Calculated properties

[r2SCAN ΔSCF on r2SCAN+rVV10 geometries] hydroxylated m-HfO2(-111) with terminal and bridging OH coverages of 2.3 and 2.3 nm⁻², surface Hf atom (bonded to 6 O, and to F of the adsorbate; 1.5 Å below the adsorbate-free surface's top heavy atom; one of 2 alike) beside reacted F2 (split into 2 × F (on Hf)), coverage 0.76 per nm² (remark: its lab check passed, but had no case like this; other products may be lower; less sure for a transition metal in a compound): Hf 4f7/2 binding energy shift relative to the substrate peak = 0.10 eV, Hf 4f7/2 initial-state shift vs. the substrate line = -0.18 eV, final-state contribution to the Hf 4f7/2 core-level shift relative to the substrate peak = 0.28 eV